r²SCAN gives CrRhPd6 (P4/mmm) a bulk modulus of 181 GPa.